First-principles data

DFT (r2SCAN) gives FePd₂Cu in I4/mmm a bulk elastic modulus of 181 GPa.